Compound; Case; Theory; Remark; Result
a bilayer of α-In2Se3-type Al2Te3 (fourfold side down) in AbBcA CbBaC stacking; sites lettered from the bottom, anions in capitals; rev-vdW-DF2; "not checked against measurements; rough, as the gap is nearly or fully closed"; "change in electrostatic potential from the bottom vacuum to the top vacuum -2070.3 mV; interlayer shear frequency ω_S in the rigid-layer model 12.2 cm^-1; layer-breathing mode (LBM) frequency for rigid layers 21.1 cm^-1"
ZrSSe (S/Zr/Se, bottom to top) atop monolayer PtSe2, AbC BaC stacking; stacking sequence read from the bottom up, capital letters denote anions, lattice-matched by strain; HSE06-D3(BJ) on r2SCAN+rVV10 geometries; not checked against measurements; change in electrostatic potential from the bottom vacuum to the top vacuum -11.8 mV
bilayer of ZrSSe (Se-Zr-S from the bottom) on GaSe midway between AbbA BcA and AbbA CaB stacking; stacking sequence read from the bottom up, capital letters denote anions, lattice-matched by strain; HSE06-D3(BJ) on r2SCAN+rVV10 geometries; not checked against measurements; change in electrostatic potential from the bottom vacuum to the top vacuum 25.8 mV
HfSSe (Se/Hf/S, bottom to top) atop monolayer HfSe2, AbC AcB stacking; stacking sequence read from the bottom up, capital letters denote anions, lattice-matched by strain; rev-vdW-DF2; not checked against measurements; "change in electrostatic potential from the bottom vacuum to the top vacuum 117.8 mV; interlayer shear frequency ω_S in the rigid-layer model 12.6 cm^-1; layer-breathing mode (LBM) frequency for rigid layers 28.2 cm^-1"
SnSSe (Se/Sn/S, bottom to top) atop monolayer PtSe2, AbC AcB stacking; stacking sequence read from the bottom up, capital letters denote anions, lattice-matched by strain; rev-vdW-DF2; not checked against measurements; "change in electrostatic potential from the bottom vacuum to the top vacuum -108.5 mV; interlayer shear frequency ω_S in the rigid-layer model 16.3 cm^-1; layer-breathing mode (LBM) frequency for rigid layers 25.6 cm^-1"
antiparallel two-layer stack with ZrSe2 below, MgBr2 above and atomic planes ordered AbC BaC from the bottom up; stacking sequence read from the bottom up, capital letters denote anions, lattice-matched by strain; optB86b-vdW; not checked against measurements; "change in electrostatic potential from the bottom vacuum to the top vacuum 90.4 mV; interlayer shear frequency ω_S in the rigid-layer model 12.6 cm^-1; layer-breathing mode (LBM) frequency for rigid layers 31.0 cm^-1"
ZrSSe on SnS2 with the Se plane at the interface (Se-Zr-S upward), AbC AbC stacking; stacking sequence read from the bottom up, capital letters denote anions, lattice-matched by strain; rev-vdW-DF2; not checked against measurements; "change in electrostatic potential from the bottom vacuum to the top vacuum 84.9 mV; interlayer shear frequency ω_S in the rigid-layer model 21.2 cm^-1; layer-breathing mode (LBM) frequency for rigid layers 34.9 cm^-1"
antiparallel bilayer of CdI2-type ZnBr2 on ZrS2 in AbC CbA stacking; stacking sequence read from the bottom up, capital letters denote anions, lattice-matched by strain; rev-vdW-DF2; not checked against measurements; change in electrostatic potential from the bottom vacuum to the top vacuum 121.1 mV
SnSSe/SnS2 van der Waals bilayer in AbC BcA stacking, upper SnSSe layer with Se facing SnS2, S facing vacuum and Sn in between; stacking sequence read from the bottom up, capital letters denote anions, lattice-matched by strain; HSE06-D3(BJ) on r2SCAN+rVV10 geometries; not checked against measurements; change in electrostatic potential from the bottom vacuum to the top vacuum -303.0 mV
a bilayer of WSiGeN4 (N-Si-N-W-N-Ge-N from the bottom) on MoSi2N4 in AbBcBbA BcCaCcB stacking; sites lettered from the bottom, anions in capitals, strained to a common lattice; HSE06-D3(BJ) on r2SCAN+rVV10 geometries; not checked against measurements; change in electrostatic potential from the bottom vacuum to the top vacuum -421.3 mV
ZrSSe (S/Zr/Se, bottom to top) atop monolayer SnSe2, AbC BaC stacking; stacking sequence read from the bottom up, capital letters denote anions, lattice-matched by strain; optB86b-vdW; not checked against measurements; "change in electrostatic potential from the bottom vacuum to the top vacuum -101.0 mV; interlayer shear frequency ω_S in the rigid-layer model 15.6 cm^-1; layer-breathing mode (LBM) frequency for rigid layers 31.5 cm^-1"
a 6-layer stack of BN in Ab Bc Ca Bc Ab Bc stacking; sites lettered from the bottom, anions in capitals; HSE06-D3(BJ) on r2SCAN+rVV10 geometries; not checked against measurements; "change in electrostatic potential from the bottom vacuum to the top vacuum 108.0 mV; perpendicular 2D polarization P_⊥ (positive from bottom to top) 0.956 pC/m"
a bilayer of GaSe-type GaInSe2 (Se-Ga-In-Se from the bottom) on ZrSe2 in AbC BccB stacking; sites lettered from the bottom, anions in capitals, strained to a common lattice; rev-vdW-DF2; not checked against measurements; "change in electrostatic potential from the bottom vacuum to the top vacuum -236.3 mV; interlayer shear frequency ω_S in the rigid-layer model 10.8 cm^-1; layer-breathing mode (LBM) frequency for rigid layers 27.6 cm^-1"
HfSSe on HfS2 with the S plane at the interface (S-Hf-Se upward), AbC AbC stacking; stacking sequence read from the bottom up, capital letters denote anions, lattice-matched by strain; optB86b-vdW; not checked against measurements; "change in electrostatic potential from the bottom vacuum to the top vacuum 6.8 mV; interlayer shear frequency ω_S in the rigid-layer model 16.1 cm^-1; layer-breathing mode (LBM) frequency for rigid layers 31.2 cm^-1"
ZrSSe (Se/Zr/S, bottom to top) atop monolayer ZrSe2, AbC BaC stacking; stacking sequence read from the bottom up, capital letters denote anions, lattice-matched by strain; rev-vdW-DF2; not checked against measurements; "change in electrostatic potential from the bottom vacuum to the top vacuum -45.3 mV; interlayer shear frequency ω_S in the rigid-layer model 14.4 cm^-1; layer-breathing mode (LBM) frequency for rigid layers 33.8 cm^-1"
bilayer of GaSe-type GaInS2 (S-In-Ga-S from the bottom) on SnSe2 in AbC BaaB stacking; stacking sequence read from the bottom up, capital letters denote anions, lattice-matched by strain; optB86b-vdW; not checked against measurements; "change in electrostatic potential from the bottom vacuum to the top vacuum 244.5 mV; interlayer shear frequency ω_S in the rigid-layer model 14.0 cm^-1; layer-breathing mode (LBM) frequency for rigid layers 26.2 cm^-1"